Relaxed structures from a DFT study of an N vacancy near the interface of Al2SiO5 on GaN(0001)

They can include metastable forms and reference structures, such as a clean host or a free molecule. Learned potentials proposed many of the starting structures, and made any amorphous part.

A reaction's end (Al30Ga75H5N74O76Si15, charge +2), relaxed in r2SCAN:
275
Lattice="11.4785 0 0 -0.4415 11.47 0 0.5053 -0.5656 23.5528" pbc="T T T"
N 3.553 0.939 0.038
N 7.204 8.585 0.033
N 0.979 10.091 0.038
N 0.436 1.671 0.066
N 2.637 3.99 0.088
N 8.007 5.572 0.082
N 10.334 7.848 0.102
N 9.337 10.875 0.1
Ga 8.43 0.74 0.523
Ga 5.353 1.509 0.519
Ga 10.658 3.041 0.636
Ga 7.523 3.746 0.565
Ga 4.454 4.525 0.611
Ga 9.822 6.018 0.618
Ga 6.6 6.823 0.612
Ga 3.543 7.551 0.636
Ga 5.805 9.823 0.554
Ga 2.79 10.576 0.609
Ga 2.21 2.196 0.722
Ga 0.701 8.21 0.741
Ga 8.904 9.077 0.747
Ga 1.382 5.308 0.761
Ga -0.374 11.374 0.751
N 8.448 0.694 2.486
N 5.373 1.449 2.483
N 7.569 3.744 2.515
N 5.813 9.88 2.506
N 2.736 10.619 2.55
N 2.27 2.196 2.626
N 10.668 2.998 2.572
N 4.479 4.504 2.562
N 9.8 6.04 2.562
N 6.676 6.806 2.561
N 3.601 7.572 2.589
N 0.545 8.335 2.649
N 8.917 9.096 2.644
N -0.365 11.382 2.645
N 1.401 5.285 2.663
Ga 6.693 0.187 3.175
Ga 3.626 0.926 3.212
Ga 8.888 2.475 3.179
Ga 5.81 3.231 3.179
Ga 2.738 3.986 3.247
Ga 8.012 5.532 3.181
Ga 4.925 6.284 3.213
Ga 7.12 8.588 3.206
Ga 4.062 9.356 3.213
Ga 9.323 10.898 3.238
Ga 0.501 1.712 3.262
Ga 11.099 4.768 3.255
Ga 1.867 7.066 3.3
Ga 10.246 7.816 3.251
Ga 0.986 10.123 3.264
N 6.709 0.177 5.127
N 8.914 2.465 5.125
N 5.821 3.23 5.125
N 8.03 5.527 5.129
N 7.137 8.592 5.147
N 3.62 0.931 5.157
N 0.523 1.701 5.194
N 2.734 3.986 5.181
N 11.125 4.758 5.178
N 4.933 6.288 5.152
N 1.861 7.062 5.218
N 10.251 7.828 5.184
N 4.062 9.355 5.155
N 0.98 10.128 5.196
N 9.351 10.891 5.168
Ga 11.558 -0.084 5.834
Ga 8.471 0.691 5.798
Ga 5.385 1.452 5.785
Ga 2.299 2.203 5.828
Ga 10.671 2.974 5.805
Ga 7.588 3.737 5.768
Ga 4.504 4.506 5.795
Ga 1.417 5.268 5.819
Ga 9.796 6.035 5.786
Ga 6.699 6.801 5.78
Ga 3.638 7.573 5.824
Ga 0.54 8.347 5.839
Ga 8.905 9.101 5.794
Ga 5.822 9.866 5.805
Ga 2.75 10.622 5.835
N 8.496 0.685 7.742
N 5.387 1.455 7.726
N 10.693 2.973 7.745
N 7.601 3.727 7.714
N 4.503 4.507 7.736
N 9.82 6.029 7.714
N 6.704 6.796 7.721
N 8.919 9.096 7.736
N 11.561 -0.09 7.786
N 2.304 2.199 7.786
N 1.431 5.275 7.755
N 3.645 7.57 7.759
N 0.56 8.361 7.779
N 5.827 9.862 7.752
N 2.758 10.616 7.785
Ga 8.044 5.525 8.312
Ga 10.257 7.82 8.338
Ga 6.721 0.187 8.35
Ga 3.647 0.922 8.412
Ga 0.521 1.694 8.402
Ga 8.933 2.469 8.381
Ga 5.828 3.242 8.36
Ga 2.749 4.002 8.395
Ga 11.144 4.757 8.36
Ga 4.946 6.281 8.401
Ga 1.884 7.063 8.389
Ga 7.157 8.576 8.374
Ga 4.074 9.332 8.447
Ga 0.993 10.15 8.449
Ga 9.35 10.862 8.423
N 8.069 5.529 10.233
N 6.732 0.205 10.274
N 8.956 2.477 10.342
N 5.829 3.254 10.303
N 11.169 4.75 10.306
N 1.892 7.07 10.325
N 10.289 7.798 10.255
N 7.159 8.557 10.314
N 3.661 0.919 10.376
N 0.517 1.69 10.364
N 2.744 4.008 10.361
N 4.943 6.26 10.351
N 4.083 9.306 10.409
N 1 10.19 10.433
N 9.331 10.841 10.402
Ga 9.826 6.035 10.834
Ga 5.435 1.455 10.918
Ga 2.304 2.203 10.874
Ga 7.607 3.779 10.864
Ga 1.431 5.311 10.936
Ga 6.723 6.766 10.888
Ga 0.551 8.348 10.863
Ga 5.866 9.871 10.918
Ga 11.511 -0.077 11.036
Ga 8.465 0.691 10.957
Ga 10.71 3 10.975
Ga 4.515 4.502 11.008
Ga 8.931 9.002 11.009
Ga 3.64 7.519 11.097
Ga 2.813 10.602 11.107
H 9.132 8.64 12.489
O 6.148 10.289 12.631
O 2.302 2.04 12.743
O 7.589 3.79 12.719
O 9.774 5.642 12.671
O 6.838 6.373 12.671
O 0.66 8.42 12.66
O 8.412 1.03 12.836
O 5.538 1.741 12.794
O 1.185 5.488 12.837
O 11.15 0.339 12.905
O 11.148 3.149 12.877
O 4.237 4.121 12.87
O 3.587 7.069 12.876
O 3.28 10.568 12.901
Al 7.187 2.206 13.425
Al 0.665 1.764 13.502
Al 3.948 2.172 13.531
Al 11.137 4.84 13.451
Al 8.195 5.394 13.505
Al 2.308 6.456 13.827
Al 9.582 0.152 13.87
Si 6.599 10.019 14.114
O 8.312 9.999 14.056
Si 0.65 8.773 14.184
Al 6.379 7.039 14.266
Si 4.421 4.663 14.411
Si 2.876 10.827 14.422
O 1.355 10.181 14.546
O 8.143 7.005 14.597
O 3.534 0.94 14.749
O 5.999 8.638 14.666
O 8.744 4.505 14.925
O 5.592 5.607 14.855
O 10.698 8.365 14.876
Al 8.939 8.52 14.924
O 4.394 3.142 15.04
O 2.968 5.21 15.019
O 1.47 7.55 14.954
O 7.327 2.329 15.102
O 6.675 -0.334 15.193
O 0.871 1.706 15.158
O 11.148 5.35 15.188
O 9.801 0.678 15.469
O 3.644 10.308 15.833
Si 9.757 4.895 16.048
Al 11.519 6.956 16.17
Al 4.009 2.187 16.523
O 8.668 9.135 16.492
Si 6.879 2.414 16.587
Al 5.306 10.977 16.634
Al 1.229 1.241 16.731
O 5.57 1.405 16.83
Al 2.489 4.686 16.765
O 9.683 6.298 16.914
O 1.475 6.114 17.027
O 0.836 10.87 16.99
Al 9.525 1.025 17.064
O 1.437 3.297 17.118
O 10.034 3.663 17.063
O 6.594 3.849 17.211
O 2.904 1.103 17.343
O 4.099 6.956 17.401
O 11.405 8.214 17.412
Al 2.742 10.762 17.364
O 3.92 3.804 17.514
O 7.94 1.626 17.622
O 6.756 6.836 17.834
Al 2.463 7.379 17.824
O 6.594 10.052 17.817
Si 0.529 9.566 17.935
Si 8.191 9.601 17.903
O 11.187 1.443 18.003
Al 11.454 3.306 17.974
O 2.16 9.152 18.058
Al 8.472 6.774 18.228
O 4.3 10.82 18.195
O 9.43 -0.395 18.284
Al 5.435 4.076 18.496
Si 5.302 6.984 18.483
O 8.535 8.417 18.945
Al 5.464 10.096 19.249
Al 10.798 0.109 19.314
O 8.817 5.406 19.327
O 11.38 10.219 19.254
Al 7.499 1.776 19.435
O 2.192 6.687 19.358
O 4.996 8.326 19.44
O 11.324 4.2 19.497
O 5.182 5.6 19.467
O 9.125 2.653 19.634
O 6.113 2.834 19.603
Si 9.675 4.202 19.838
O 7.087 0.075 19.996
O 10.668 0.901 20.94
Si 2.253 7.033 20.855
O 5.222 10.087 21.13
O 2.414 8.674 21.16
O 1.39 2.567 21.271
O 7.91 9.757 21.335
O 1.855 -0.315 21.353
O 7.583 1.987 21.366
O 4.551 2.51 21.422
O 2.33 4.74 21.355
O 0.704 6.544 21.449
O 9.415 7.178 21.381
O 6.291 7.397 21.388
Si 6.159 2.919 21.528
O 10.037 3.942 21.459
Al 0.457 4.206 21.49
O 6.55 4.479 21.473
Al 5.479 5.827 21.453
O 3.782 6.762 21.487
Al 4.72 8.393 21.475
Si 6.696 10.792 21.513
Al 9.376 2.185 21.558
O 11.326 8.986 21.563
Al 7.908 8.041 21.689
Al 0.813 0.997 21.778
Al 3.016 3.123 21.811
Si 10.87 7.478 21.94
Si 1.3 9.65 21.865
H 2.645 5.266 22.108
H 4.015 0.389 22.571
H 8.5 5.017 22.616
H 9.864 10.227 22.637
N 7.146 -0.338 23.265
N 9.431 1.954 23.437
N 6.258 2.712 23.427
N 4.544 8.722 23.425
N 11.707 4.257 23.454
N 5.322 5.732 23.487

A reaction's end (Al30Ga75H5N74O76Si15, charge +2), relaxed in r2SCAN:
275
Lattice="11.4785 0 0 -0.4415 11.47 0 0.5053 -0.5656 23.5528" pbc="T T T"
N 3.576 0.919 0.019
N 2.659 3.988 0.03
N 7.227 8.566 0.014
N 1.007 10.098 0.027
N 0.444 1.659 0.074
N 8.044 5.544 0.077
N 10.338 7.827 0.062
N 9.376 10.852 0.061
H 1.73 7.102 0.355
Ga 8.455 0.715 0.503
Ga 5.376 1.489 0.499
Ga 5.856 9.836 0.536
Ga 10.648 3.003 0.635
Ga 7.532 3.723 0.554
Ga 4.472 4.507 0.6
Ga 9.846 5.995 0.62
Ga 6.676 6.804 0.618
Ga 2.814 10.565 0.611
Ga 2.232 2.175 0.676
Ga 3.809 7.605 0.685
Ga 8.917 9.066 0.709
Ga -0.345 11.366 0.724
Ga 1.348 5.121 0.756
Ga 0.559 8.373 0.767
N 8.47 0.679 2.471
N 5.391 1.437 2.471
N 7.584 3.734 2.509
N 5.838 9.87 2.501
N 2.286 2.195 2.595
N 10.679 2.988 2.573
N 4.489 4.494 2.555
N 1.413 5.279 2.631
N 9.816 6.035 2.561
N 6.701 6.798 2.568
N 3.618 7.566 2.587
N 0.553 8.336 2.648
N 8.938 9.086 2.618
N 2.751 10.614 2.556
N -0.348 11.369 2.63
Ga 6.713 0.178 3.167
Ga 3.641 0.927 3.202
Ga 0.518 1.701 3.245
Ga 8.898 2.46 3.175
Ga 5.824 3.217 3.169
Ga 2.755 3.974 3.242
Ga 8.029 5.516 3.186
Ga 4.951 6.264 3.217
Ga 7.144 8.584 3.204
Ga 4.084 9.367 3.219
Ga 9.343 10.886 3.228
Ga 11.105 4.758 3.256
Ga 1.876 7.058 3.276
Ga 10.247 7.808 3.26
Ga 1.004 10.132 3.277
N 6.719 0.173 5.12
N 3.629 0.928 5.149
N 8.923 2.457 5.12
N 5.83 3.226 5.116
N 8.044 5.521 5.131
N 4.945 6.283 5.149
N 7.154 8.588 5.147
N 0.535 1.692 5.181
N 2.741 3.981 5.171
N 11.136 4.754 5.174
N 1.87 7.056 5.195
N 10.263 7.823 5.186
N 4.073 9.351 5.155
N 0.991 10.121 5.201
N 9.364 10.882 5.162
Ga 11.568 -0.09 5.838
Ga 8.482 0.684 5.793
Ga 5.394 1.448 5.778
Ga 2.306 2.197 5.823
Ga 10.682 2.966 5.797
Ga 7.597 3.73 5.767
Ga 4.513 4.499 5.792
Ga 1.428 5.264 5.815
Ga 9.808 6.032 5.794
Ga 6.712 6.797 5.78
Ga 3.646 7.567 5.818
Ga 0.552 8.34 5.843
Ga 8.919 9.096 5.805
Ga 5.835 9.862 5.804
Ga 2.76 10.62 5.841
N 8.502 0.681 7.734
N 5.391 1.456 7.717
N 10.699 2.968 7.735
N 7.606 3.727 7.71
N 4.507 4.505 7.73
N 1.436 5.271 7.747
N 9.83 6.033 7.722
N 6.71 6.795 7.719
N 8.931 9.088 7.747
N 5.829 9.861 7.748
N 11.569 -0.099 7.791
N 2.308 2.196 7.777
N 3.649 7.565 7.75
N 0.571 8.355 7.783
N 2.757 10.612 7.79
Ga 6.724 0.19 8.345
Ga 8.052 5.526 8.314
Ga 3.652 0.921 8.411
Ga 0.526 1.691 8.399
Ga 8.937 2.467 8.375
Ga 5.832 3.24 8.36
Ga 2.753 3.998 8.391
Ga 11.15 4.752 8.36
Ga 4.949 6.279 8.4
Ga 1.893 7.055 8.395
Ga 10.276 7.819 8.367
Ga 7.16 8.575 8.373
Ga 4.075 9.326 8.449
Ga 9.352 10.861 8.425
Ga 0.997 10.138 8.472
N 8.075 5.539 10.233
N 6.726 0.214 10.263
N 8.954 2.482 10.331
N 5.829 3.258 10.3
N 11.166 4.746 10.301
N 4.945 6.261 10.348
N 1.903 7.052 10.322
N 10.315 7.804 10.296
N 7.154 8.563 10.31
N 3.66 0.92 10.369
N 0.515 1.687 10.357
N 2.743 4 10.351
N 4.074 9.3 10.409
N 9.322 10.846 10.398
N 0.996 10.173 10.473
Ga 9.833 6.033 10.848
Ga 5.43 1.459 10.928
Ga 2.303 2.199 10.874
Ga 7.607 3.786 10.859
Ga 1.43 5.295 10.938
Ga 6.723 6.771 10.886
Ga 0.588 8.326 10.93
Ga 5.858 9.879 10.908
Ga 11.501 -0.074 11.035
Ga 8.455 0.701 10.955
Ga 10.705 2.996 10.972
Ga 4.51 4.505 11.008
Ga 8.924 9.009 11.009
Ga 3.645 7.511 11.114
Ga 2.822 10.609 11.119
H 9.072 8.644 12.485
O 6.048 10.351 12.614
O 2.286 2.045 12.74
O 7.593 3.816 12.71
O 9.78 5.655 12.687
O 6.828 6.389 12.668
O 0.998 8.256 12.727
O 8.393 1.061 12.824
O 5.517 1.793 12.794
O 1.158 5.471 12.829
O 11.128 0.343 12.889
O 11.126 3.141 12.874
O 4.192 4.152 12.861
O 3.589 7.044 12.894
O 3.311 10.648 12.899
Al 7.171 2.239 13.42
Al 0.647 1.757 13.493
Al 3.927 2.239 13.536
Al 11.128 4.822 13.467
Al 8.186 5.427 13.501
Al 2.168 6.611 13.766
Al 9.554 0.154 13.858
O 8.2 10.057 14.011
Si 6.51 10.066 14.091
Si 0.619 8.846 14.177
Al 6.356 7.062 14.261
Si 4.32 4.761 14.391
Si 2.902 10.878 14.422
O 10.563 8.822 14.533
O 1.398 10.217 14.51
O 8.132 7.043 14.587
O 5.945 8.662 14.624
O 3.551 0.994 14.767
O 5.537 5.648 14.843
O 8.718 4.526 14.919
Al 8.884 8.605 14.85
O 4.276 3.235 15.048
O 2.885 5.331 15.013
O 1.249 7.549 15.038
O 0.852 1.694 15.146
O 7.273 2.365 15.098
O 6.595 -0.301 15.183
O 11.155 5.298 15.226
O 9.763 0.705 15.448
O 3.629 10.338 15.843
Si 9.737 4.849 16.05
Al 0.087 6.814 16.325
Al 3.949 2.194 16.495
O 8.616 9.128 16.452
Si 6.835 2.43 16.587
Al 1.195 1.206 16.713
Al 5.271 11.006 16.651
O 5.519 1.435 16.833
Al 2.508 4.709 16.762
O 9.709 6.24 16.945
Al 9.498 1.06 17.044
O 9.998 3.586 17.031
O 0.799 10.859 16.961
O 1.423 3.33 17.074
O 6.579 3.864 17.226
O 1.492 6.105 17.194
O 2.861 1.099 17.342
O 11.284 8.248 17.29
Al 2.706 10.759 17.373
O 3.898 3.799 17.536
O 4.063 6.869 17.454
O 7.897 1.621 17.602
O 6.742 6.799 17.821
O 6.56 10.061 17.799
Al 11.447 3.283 17.939
Si 0.464 9.548 17.882
Si 8.161 9.61 17.864
O 11.182 1.43 17.986
Al 2.491 7.392 17.964
O 2.095 9.136 18.008
O 9.405 -0.387 18.241
Al 8.455 6.766 18.221
O 4.267 10.818 18.214
Al 5.411 4.064 18.506
Si 5.303 6.955 18.497
O 8.5 8.421 18.91
Al 5.445 10.069 19.246
O 11.312 10.175 19.212
Al 10.768 0.089 19.294
O 8.79 5.397 19.327
Al 7.488 1.761 19.421
O 11.282 4.177 19.448
O 4.98 8.307 19.4
O 5.165 5.585 19.493
O 9.102 2.635 19.607
O 6.105 2.824 19.608
O 2.102 6.947 19.553
Si 9.647 4.18 19.814
O 7.141 0.065 19.982
O 10.63 0.883 20.924
Si 2.303 6.258 20.909
O 2.311 4.642 21.027
O 5.304 10.056 21.114
O 1.759 -0.337 21.336
O 1.345 2.546 21.323
O 2.849 8.992 21.257
O 7.987 9.753 21.343
O 7.574 1.986 21.363
O 4.542 2.514 21.421
O 10.018 3.918 21.436
Al 0.429 4.195 21.447
O 9.446 7.204 21.352
O 6.253 7.423 21.385
Al 4.537 8.431 21.447
O 0.165 8.742 21.438
Al 9.363 2.166 21.538
Si 6.151 2.915 21.504
O 6.546 4.475 21.48
Al 5.494 5.842 21.485
O 0.623 6.199 21.497
Si 6.749 10.765 21.485
O 3.756 6.643 21.591
Al 2.998 3.168 21.733
Al 7.901 8.028 21.654
Al 0.77 0.973 21.782
Si 1.507 9.61 21.793
Si 10.936 7.372 21.877
H 4.039 0.357 22.55
H 8.535 4.992 22.61
H 9.88 10.212 22.595
N 7.181 -0.354 23.253
N 9.435 1.932 23.424
N 6.265 2.697 23.424
N 11.692 4.208 23.454
N 5.408 5.709 23.52
N 4.594 8.732 23.461

A reaction's end (Al30Ga75H5N74O76Si15, charge +2), relaxed in r2SCAN:
275
Lattice="11.4785 0 0 -0.4415 11.47 0 0.5053 -0.5656 23.5528" pbc="T T T"
N 3.572 0.956 0.039
N 0.483 1.667 0.033
N 1.004 10.071 0.041
N 2.674 4.047 0.114
N 8.037 5.583 0.107
N 10.357 7.835 0.085
N 7.237 8.61 0.08
N 9.374 10.882 0.086
N 4.914 6.329 0.178
Ga 8.458 0.74 0.513
Ga 5.368 1.53 0.518
Ga 10.699 3.038 0.611
Ga 7.549 3.752 0.567
Ga 9.858 6.016 0.642
Ga 5.814 9.829 0.581
Ga 2.802 10.589 0.617
Ga 2.236 2.236 0.702
Ga 4.476 4.52 0.688
Ga 1.415 5.365 0.736
Ga 6.706 6.86 0.742
Ga 3.554 7.584 0.721
Ga 0.719 8.209 0.746
Ga -0.329 11.378 0.727
Ga 8.957 9.092 0.753
N 8.471 0.697 2.48
N 5.395 1.462 2.484
N 7.593 3.753 2.523
N 5.832 9.886 2.531
N 2.293 2.213 2.617
N 10.694 2.999 2.558
N 4.505 4.508 2.62
N 9.824 6.047 2.584
N 2.756 10.631 2.561
N -0.339 11.389 2.631
N 1.424 5.303 2.661
N 6.726 6.823 2.654
N 3.618 7.588 2.654
N 0.562 8.341 2.658
N 8.949 9.106 2.654
Ga 6.715 0.198 3.178
Ga 3.642 0.942 3.212
Ga 8.916 2.479 3.173
Ga 5.839 3.233 3.202
Ga 8.052 5.527 3.223
Ga 4.951 6.295 3.248
Ga 7.157 8.617 3.247
Ga 4.079 9.378 3.245
Ga 9.356 10.909 3.239
Ga 0.526 1.716 3.252
Ga 2.746 3.999 3.258
Ga 11.13 4.769 3.251
Ga 1.874 7.072 3.327
Ga 10.27 7.823 3.27
Ga 1.003 10.13 3.268
N 6.727 0.184 5.133
N 8.934 2.468 5.123
N 5.843 3.234 5.144
N 3.637 0.937 5.161
N 0.542 1.702 5.191
N 2.748 3.992 5.193
N 11.144 4.761 5.182
N 8.056 5.528 5.164
N 4.954 6.297 5.183
N 1.874 7.068 5.244
N 10.271 7.832 5.203
N 7.161 8.606 5.182
N 4.079 9.367 5.183
N 0.997 10.131 5.204
N 9.373 10.895 5.174
Ga 11.579 -0.081 5.843
Ga 8.491 0.696 5.798
Ga 5.401 1.455 5.791
Ga 2.314 2.207 5.829
Ga 10.691 2.976 5.803
Ga 7.611 3.736 5.783
Ga 4.52 4.51 5.805
Ga 1.431 5.271 5.831
Ga 9.823 6.04 5.806
Ga 6.722 6.808 5.799
Ga 3.652 7.58 5.84
Ga 8.932 9.107 5.819
Ga 5.839 9.877 5.824
Ga 0.556 8.354 5.861
Ga 2.761 10.631 5.851
N 8.509 0.686 7.742
N 5.398 1.457 7.731
N 10.706 2.971 7.745
N 7.617 3.73 7.726
N 4.515 4.51 7.745
N 9.84 6.037 7.738
N 6.72 6.8 7.739
N 11.578 -0.095 7.799
N 2.315 2.197 7.787
N 1.44 5.274 7.766
N 3.657 7.572 7.773
N 0.576 8.362 7.803
N 8.941 9.092 7.762
N 5.837 9.865 7.769
N 2.762 10.616 7.804
Ga 8.061 5.529 8.323
Ga 6.734 0.193 8.353
Ga 3.658 0.924 8.415
Ga 0.534 1.693 8.402
Ga 8.947 2.469 8.382
Ga 5.84 3.243 8.363
Ga 2.76 3.999 8.393
Ga 11.156 4.753 8.369
Ga 4.958 6.285 8.408
Ga 1.899 7.06 8.404
Ga 10.283 7.822 8.379
Ga 7.17 8.58 8.386
Ga 9.361 10.865 8.428
Ga 4.081 9.332 8.461
Ga 1.003 10.142 8.483
N 8.083 5.537 10.246
N 6.738 0.21 10.272
N 8.961 2.479 10.34
N 5.837 3.256 10.303
N 11.17 4.741 10.314
N 1.911 7.051 10.334
N 10.322 7.801 10.312
N 7.165 8.562 10.328
N 3.669 0.917 10.377
N 0.522 1.682 10.365
N 2.748 3.997 10.354
N 4.952 6.262 10.357
N 4.082 9.3 10.423
N 9.331 10.843 10.4
N 1.003 10.169 10.489
Ga 5.441 1.457 10.918
Ga 2.309 2.196 10.871
Ga 7.614 3.784 10.861
Ga 1.437 5.291 10.935
Ga 9.839 6.029 10.857
Ga 6.73 6.769 10.893
Ga 0.595 8.322 10.939
Ga 5.866 9.878 10.917
Ga 11.505 -0.081 11.036
Ga 8.468 0.697 10.955
Ga 10.712 2.99 10.974
Ga 4.517 4.503 10.996
Ga 8.935 9.01 11.019
Ga 3.653 7.51 11.121
Ga 2.828 10.608 11.124
H 9.101 8.665 12.5
O 6.036 10.341 12.63
O 2.295 2.027 12.741
O 7.596 3.806 12.716
O 9.782 5.645 12.7
O 6.829 6.378 12.678
O 0.993 8.234 12.746
O 8.406 1.046 12.825
O 5.531 1.775 12.789
O 4.198 4.141 12.842
O 1.157 5.462 12.826
O 11.126 0.322 12.894
O 11.133 3.122 12.884
O 3.592 7.04 12.905
O 3.3 10.645 12.913
Al 7.183 2.224 13.408
Al 0.654 1.731 13.484
Al 3.94 2.221 13.509
Al 11.134 4.804 13.46
Al 8.186 5.419 13.505
Al 2.158 6.613 13.754
Al 9.556 0.142 13.87
O 8.194 10.047 14.024
Si 6.505 10.049 14.101
Si 0.61 8.83 14.193
Al 6.347 7.046 14.264
Si 4.312 4.743 14.372
Si 2.89 10.86 14.433
O 1.385 10.205 14.52
O 8.124 7.033 14.603
O 5.945 8.645 14.638
O 10.56 8.788 14.573
O 3.572 0.98 14.773
O 5.512 5.641 14.848
O 8.692 4.515 14.93
Al 8.873 8.596 14.866
O 4.294 3.21 15.014
O 2.861 5.286 14.987
O 0.882 1.608 15.129
O 7.311 2.288 15.089
O 1.249 7.535 15.053
O 6.579 -0.333 15.205
O 11.155 5.255 15.228
O 9.771 0.673 15.472
O 3.6 10.312 15.861
Si 9.731 4.812 16.048
Al 0.079 6.785 16.321
Al 3.919 2.106 16.405
O 8.618 9.142 16.466
Si 6.829 2.381 16.56
Al 1.17 1.156 16.715
Al 2.426 4.622 16.685
Al 5.249 10.969 16.662
O 5.503 1.403 16.825
O 9.731 6.205 16.947
O 1.361 3.266 17.03
O 9.972 3.531 17.013
O 0.797 10.793 16.984
Al 9.482 1.061 17.058
O 6.555 3.84 17.132
O 1.513 6.076 17.165
O 2.843 1.054 17.33
O 4.125 7.199 17.267
O 11.288 8.191 17.34
Al 2.681 10.713 17.397
O 3.835 3.743 17.456
O 7.877 1.615 17.623
O 6.795 6.798 17.792
O 6.559 10.057 17.83
Al 11.415 3.242 17.941
Al 2.518 7.361 17.919
Si 0.442 9.506 17.927
Si 8.167 9.611 17.885
O 11.177 1.394 17.987
O 2.066 9.087 18.125
Al 8.505 6.764 18.236
O 4.245 10.783 18.226
O 9.38 -0.38 18.281
Si 5.336 7.104 18.318
Al 5.364 3.974 18.371
O 8.53 8.418 18.914
O 4.967 5.601 19.148
O 11.285 10.16 19.235
Al 10.761 0.089 19.316
O 8.802 5.384 19.324
H 3.984 5.712 19.337
Al 5.446 10.103 19.274
Al 7.477 1.798 19.446
O 11.297 4.192 19.404
O 2.557 6.542 19.439
O 5.055 8.31 19.42
O 9.137 2.628 19.613
O 6.089 2.865 19.564
Si 9.686 4.186 19.817
O 7.034 0.102 20.036
O 10.727 0.906 20.928
Si 2.34 6.563 21.017
O 5.19 10.054 21.14
O 1.898 -0.429 21.329
O 7.576 2.081 21.347
O 1.434 2.617 21.306
O 0.55 6.392 21.32
O 2.457 8.388 21.291
O 7.892 9.771 21.328
O 4.523 2.626 21.417
O 10.064 3.944 21.433
O 6.472 4.555 21.421
O 2.266 4.881 21.355
O 9.373 7.184 21.39
O 6.301 7.427 21.449
Al 9.405 2.192 21.547
Si 6.133 2.981 21.524
Al 0.477 4.302 21.506
Al 4.643 8.352 21.48
O 11.381 8.902 21.534
Si 6.66 10.777 21.53
O 3.954 6.622 21.573
Al 0.923 0.983 21.731
Al 7.906 8.069 21.737
Al 3.015 3.331 21.821
Al 5.571 5.906 21.895
Si 10.855 7.42 21.907
Si 1.372 9.517 21.85
H 4.024 0.403 22.572
H 8.531 5.067 22.642
H 9.909 10.232 22.623
N 7.148 -0.329 23.27
N 9.449 1.957 23.426
N 6.269 2.748 23.427
N 11.726 4.264 23.475
N 4.556 8.72 23.455
